Computed values

A Ti-for-Ga substitution (TiGa) in beta-gallium oxide (space group C2/m) (q = +1 defects on Ga(oct) sites at 1E20/cm³, excl. free-carrier scattering) was studied in PBEsol (partly with r2SCAN force constants) + T-matrix and Boltzmann transport (remark: the same calculation in r2SCAN missed its lab check on dopants that give free carriers; the defect's scattering is probably a little low; the change in the bonds probably reaches beyond the atoms calculated; the longest shear waves are probably too slow), where its average phonon-defect scattering rate at 1 THz equals 0.080 ns⁻¹.
Within PBE0-D3(BJ)//ωB97X-D3(BJ), gaseous TaMe2 (name: dimethyltantalum) (remark: not checked against measurements; a ground state's spin is unsure) is found to have an adiabatic electron affinity (AEA) of 0.44 eV and a VDE of the anion of 0.57 eV.
Within r²SCAN, interstitial Al (Al_i) in 4H-silicon carbide (in the lowest-energy configuration along its migration path) (remark: a rival form or path lies close; not checked against measurements) is found to have a lowest principal value of the defect elastic dipole, q = +1, Fermi energy at the valence-band maximum (expansion positive) of 16.9 eV, an intermediate principal value of the elastic dipole tensor (positive = expansive) for charge state +1, Fermi level at the VBM of 18.7 eV and a largest principal value of the elastic dipole tensor in charge state +1 with the Fermi level at the VBM (positive for lattice expansion) of 25.1 eV.
Within transition-state theory on HSE06-D3(BJ)//r2SCAN+rVV10 with a ωB97M-V cluster correction, the etch step (*N)3Si(NH2) + HF(g) → (*N)2SiF(NH2) + *NH (HF breaking the Si-N back bond, with a neighbouring group of the surface as the proton's relay) on β-phase Si3N4 (10-10) surface functionalized with NH2 at 4.5 groups/nm² and NH at 4.5 groups/nm² (1.32 nm² supercell) (remark: r2SCAN+rVV10 missed its lab check on barriers) is found to have a log₁₀[r(1 Torr, 250 °C)/s⁻¹] for reaction from the gas phase (r per free site) of -9.4, a log₁₀[r(1 Torr, 600 °C)/s⁻¹] for reaction from the gas phase (r per free site) of -4.6, a base-10 logarithm of the first-order rate constant in s⁻¹ for reaction of the adsorbed reactant at 25 °C of -21.3, a base-10 logarithm of the first-order rate constant in s⁻¹ for reaction of the adsorbed reactant at 250 °C of -6.7 and a base-10 logarithm of the first-order rate constant in s⁻¹ for reaction of the adsorbed reactant at 600 °C of 1.1.
a Se vacancy with added 2 F near the interface of amorphous HfO2 on monolayer WSe2 (defect depth 1.6 Å from interface 1, host monolayer WSe2) was studied in TASK (remark: one site in one model; one charge is only metastable; the same calculation in HSE06 missed its lab check), where its (-1/-2) charge transition level above the VBM of monolayer WSe2 equals 1.76 eV, its (-2/-3) charge transition level above the VBM of monolayer WSe2 equals 1.85 eV and its (-3/-4) charge transition level above the VBM of monolayer WSe2 equals 2.00 eV.
A Ga atom (bonded to 5 O at 1.89 to 2.09 Å) in amorphous InGaZnO4 (cooled at 270 K/ps) (defect-free, quenched sample 4) was studied in LAK on r2SCAN geometries (remark: such values missed their lab check; a learned potential made the glass), where its C_Q (e²qQ/h) of ⁷¹Ga equals 16.0 MHz.
Within LAK on r2SCAN geometries, an O atom (bonded to 1 In and 2 Ga; 3.42 Å from the defect) at interstitial H (charge -1; as H on metal; nearest metals Zn at 1.6 Å, Zn at 1.7 Å, In at 2.6 Å, Ga at 2.9 Å and Zn at 3.2 Å) in non-crystalline In–Ga–Zn oxide with [In]:[Ga]:[Zn] = 2:1:1 (remark: such values missed their lab check; a learned potential made the glass; usually not the lowest form at this charge; includes a lasting rearrangement of the glass) is found to have a ¹⁷O quadrupolar coupling constant C_Q of 4.77 MHz.
Within RPBE//rev-vdW-DF2, cyclo[C(CH2CH3)(O)CCHCHCH] adsorbed on Ru(10-15) (remark: the same calculation in rev-vdW-DF2 missed its lab check) is found to have a ΔE_form with CH4, H2O and H2 gases as the energy reference of 8.59 eV.
SiH4 on clean Ta(110) (coverage 0.81 per nm², reacted: split into SiH (on Ta) and 3 × H (on Ta), 3 Si-H bonds opened) was studied in RPBE (remark: the same calculation in r2SCAN+rVV10 missed its lab check), where its reactive adsorption energy from the gas (negative if exothermic) equals -3.50 eV.
Within dielectric-dependent range-separated hybrid r2SCAN, substitutional Mn on the Mo site next to Te vacancy in freestanding 2H-MoTe2 monolayer (remark: the defect holds the carrier little better than the perfect sheet does; such values missed their lab check) is found to have a charge-state transition level (−/2−) referenced to the VBM of 1.95 eV, a charge-state transition level (−/2−) under the CBM of -0.05 eV and an ε(-1/-2) − E_vac of -3.45 eV.
The band of the C-H stretch of CH2 bonded to C and N (the higher in wavenumber of 2 such; one mode per cell) at the reacting site after the step Si-H* + Hf(NEtMe)4 → Si-NEtMe* + HfH(NEtMe)3 on H-terminated Si(100)-(2×1) (one H per dimer atom) (1.2 nm² supercell) was studied in r2SCAN+rVV10 (remark: the product may have lower forms), where its harmonic frequency equals 2993 cm⁻¹, its anharmonic wavenumber estimated from a Morse potential equals 2853 cm⁻¹ and its harmonic wavenumber with deuterium substituted for hydrogen equals 2213 cm⁻¹.
Within DD-RSH-CAM, interstitial Cu (Cu_i) in C-type yttrium oxide (remark: a lower state may be missing; the guest may have taken a host atom's site; the carriers may be the host's own; less sure for a partly filled d or f shell; the host's gap may be too wide; this method missed its lab check) is found to have a charge-state transition level (+/−) referenced to the VBM of 5.74 eV and a charge-state transition level (+/−) under the CBM of 1.34 eV.
Substitutional Co (CoHf) in hexagonal hafnium (space group P6_3/mmc) was studied in PBEsol on r2SCAN geometries (remark: not checked against measurements), where its solution energy of Co relative to bulk Co equals 0.87 eV.
Within harmonic transition-state theory on RPBE//rev-vdW-DF2, the reaction SiF3* → SiF2* + F* on Si-terminated Mo5Si3(110) is found to have a log10 of the forward rate constant in s⁻¹ at 200 °C of 7.5, a log10 of the forward rate constant in s⁻¹ at 300 °C of 8.4, a log10 of the forward rate constant in s⁻¹ at 400 °C of 9.1 and a log10(k_rev/s⁻¹) at 300 °C, per site at unit coverages of 9.0.
Within r²SCAN, Ag migration by the interstitial mechanism in Ta4N5 (space group I4/m) is found to have a Bader charge of Ag in the lowest-energy configuration of 0.50 e, an Ag magnetic moment in the lowest-energy configuration of 0.0 μB, a defect-induced volume change upon relaxation, lowest-energy state of 10.3 Å³ and a shortest Ag-N distance in the lowest-energy state of 2.29 Å.
Within transition-state theory on optB88-vdW//r2SCAN+rVV10 (no better than guessing on published processes), the initial uptake of MoOCl4 with no inhibitor on bare Mo(110) versus α-cristobalite SiO2(101) with 4.9 Si-H per nm² (P_prec = 10 Pa) (remark: r2SCAN+rVV10 missed its lab check on sticking probabilities; first steps on ideal surfaces, not a film's selectivity; the limits are for a further step that takes 1 s or no time; this approach missed its lab check on selectivity; uptake on Mo(110) may be too high) is found to have a lower limit of log10 of the uptake rate on Mo(110) over that on H-terminated cristobalite (250 °C) of 10.6, a lower limit of log10 of the uptake rate on Mo(110) over that on H-terminated cristobalite (400 °C) of 9.2, a lower limit of log10 of the uptake rate on Mo(110) over that on H-terminated cristobalite (550 °C) of 8.3, a upper limit of log10 of the uptake rate on Mo(110) over that on H-terminated cristobalite (250 °C) of 13.3, a upper limit of log10 of the uptake rate on Mo(110) over that on H-terminated cristobalite (400 °C) of 14.2 and a upper limit of log10 of the uptake rate on Mo(110) over that on H-terminated cristobalite (550 °C) of 14.8.
Within optB88-vdW//r2SCAN+rVV10, the reaction AlMe3 → C3H8Al* + H* (by C-H scission; AlMe3 = trimethylaluminium) on clean Cu(111) (0.88 nm² surface unit cell) (remark: r2SCAN+rVV10 missed its lab check on barriers) is found to have an activation barrier from the adsorbed state of 1.19 eV and an ETS relative to the separated reactants of 0.42 eV.
interstitial F at the Σ7 (321)[-111] symmetric tilt grain boundary in CsCl-type NiAl (1.09 solute atoms/nm²) was studied in PBEsol + Landauer transport (remark: the same calculation in r2SCAN missed its lab check on pure metals' clean boundaries; may not be converged), where its excess specific resistance relative to the clean boundary equals 0.099 fΩ m², its resistance–area product (RA) equals 0.809 fΩ m², its mean probability of electron backscattering at the interface equals 45.9 % and its Landauer G/A equals 0.5674 ×10¹⁵ S/m².
tetragonal LaNi2Sn2 (space group I4/mmm) (r²SCAN geometry) was studied in LAK + Boltzmann transport with a constant mean free path (remark: the same calculation in r2SCAN missed its lab check), where its weak-field ordinary Hall coefficient at 295 K with the magnetic field along the a axis equals 2.42 ×10⁻¹⁰ m³/C, its normal Hall coefficient at 295 K in a weak magnetic field parallel to c (negative for n-type conduction) equals 0.224 ×10⁻¹⁰ m³/C and its low-field ordinary Hall constant at 295 K, averaged over field directions (positive if hole-like) equals 1.69 ×10⁻¹⁰ m³/C.
the gas-phase reaction BiH2(NiPr2) → BiH3 + iPrN=CMe2 was studied in ωB97M(2)//PBE0-D3(BJ) (remark: not checked against measurements), where its reaction enthalpy at 298 K equals 37.0 kJ/mol.
the gas-phase reaction GeMe3(NHiPr) → GeHMe3 + HN=CMe2 was studied in transition-state theory on ωB97M-V//PBE0-D3(BJ) (remark: not checked against measurements), where its common logarithm of the unimolecular rate coefficient in the high-pressure limit (s⁻¹), 200 °C equals -19.9, its common logarithm of the unimolecular rate coefficient in the high-pressure limit (s⁻¹), 300 °C equals -14.2 and its common logarithm of the unimolecular rate coefficient in the high-pressure limit (s⁻¹), 400 °C equals -10.1.
Within LC-ωPBE, a Ga DB backed by three N atoms near the interface of SiO2 with the polar faces of GaN (0.7 Å into the GaN from interface 1, the Ga face, (0001), of GaN against SiO2, total charge 0, reaction: Ga• + H2 → Ga-H + H) (remark: one path at one site in one model; the released atom ends up bonded, not free; an end point may not be fully relaxed; not checked against measurements) is found to have a forward reaction barrier of 0.90 eV, a reverse barrier of 0.46 eV and an energy change of the reaction (products minus reactants) of 0.44 eV.
Within r2SCAN+rVV10, a surface O atom (bonded to Hf, and to Hf of the adsorbate; 0.1 Å above the adsorbate-free surface's top heavy atom) beside the adsorbed product of the step (O)2HfCl2* + H2O → (O)2HfCl(OH)* + HCl (earlier: HfCl4 binds at O-H and loses Cl as HCl, then the grafted group loses Cl as HCl to another O-H) on hydroxylated m-HfO2(-111) with terminal and bridging OH coverages of 2.3 and 2.3 nm⁻² (surface coverage 0.76 nm⁻²) (remark: the product may have lower forms) is found to have an oxygen–hafnium bond length of 2.05 Å and an O–Hf bond length to the adsorbate of 1.88 Å.
Within RPBE//rev-vdW-DF2, Al–Me-amd bond scission in Al(Me-amd)(CH3)2* to Al(CH3)2* + Me-amd* on the Al/Sc-terminated Al3Sc(111) slab (Me-amd: N,N'-dimethylacetamidinate) (remark: the reactant is unbound in this method, so this means little) is found to have a transition-state energy relative to the adsorbed reactant of 0.62 eV.
A surface Ni atom (bonded to 4 Si, and to Cl of the adsorbate; 0.2 Å above the adsorbate-free surface's top heavy atom) beside intact adsorbed SiH3Cl on clean (010) face of orthorhombic NiSi (Pnma, shortest axis b) (surface coverage 0.89 nm⁻²) was studied in r2SCAN on r2SCAN+rVV10 geometries (remark: the thin slab distorts; the surface is metastable, as it has a lower form; partly dissociated, with a bond stretched by over 18%; at best metastable, as a reacted form is lower), where its ground-state q_Bader(Ni) equals -0.29 e and its Q_Bader of Ni (final state, incl. core-hole charge) equals 0.06 e.
the formation of the IrOBr⁺/O⁻ ion pair in electron collisions with free IrO2Br molecules was studied in CCSD(T)//ωB97X-D3(BJ) (remark: not checked against measurements; some of this molecule's thresholds have a large triples correction; spin-contaminated), where its thermochemical threshold at 0 K equals 13.48 eV.
Within LC-ωPBE-D3(BJ)/SMD//B3LYP-D4, the aqueous cleavage of the Si-N bond of Si(NH2)2F-NH2 (a cluster model of silicon nitride) by H3PO4 (3 further explicit waters, etchant at 1 mol/L, associative path) (remark: this method missed its lab check; in ωB97M-V/SMD it lies below a neighboring minimum, so is no barrier from that side) is found to have a relative Gibbs energy of TS4 (hydrogen transfer, 25 °C, separated reactants taken as zero) of -65.4 kJ/mol.
A Ti-for-Y substitution (TiY) in YAG garnet was studied in HSE06 (remark: this method missed its lab check on levels), where its FWHM at 300 K of the luminescence from electron capture by a centre of charge +1 equals 0.75 eV.
an N dangling bond (backed by two Si) near the interface of SiO2 on Si3N4 (model 2) (in the amorphous Si3N4, 0.9 Å away from interface 2) was studied in HISS (remark: one site in one model; the same calculation in HSE06 missed its lab check), where its (0/-1) charge transition level above the VBM of amorphous Si3N4 equals 1.58 eV.
Within CCSD(T)//PBE0-D3(BJ), the gas-phase reaction Al(N(CH3)2)F2 → Al(N(CH3)2)F + F (remark: not checked against measurements) is found to have a reaction enthalpy at 298 K of 658.3 kJ/mol.
A Sn-for-In substitution (SnIn) in cubic indium oxide (charge +1, on the In site with 6 O at 2.18 Å, atom: In with 6 O at 2.12 to 2.27 Å, 3.4 Å from the defect) was studied in PBEsol ΔSCF on r2SCAN geometries (remark: such values missed their lab check, which had only other elements), where its indium 3d core-electron binding energy minus its value at the same site in the defect-free lattice equals 0.41 eV and its In 3d BE shift referenced to the mean over In sites in the pristine host equals 0.43 eV.
Within binary-encounter-Bethe (BEB) theory on Hartree-Fock orbitals with an ωB97M-V threshold, gaseous PtBr2 (name: platinum dibromide) (remark: not checked against measurements; Hartree-Fock's electronic state may differ from DFT's) is found to have a total EI cross section (12 eV) of 0.340 Å², a total EI cross section (15 eV) of 2.15 Å², a total EI cross section (20 eV) of 5.26 Å², a total EI cross section (30 eV) of 9.16 Å², a total EI cross section (50 eV) of 12.0 Å² and a total EI cross section (70 eV) of 12.5 Å².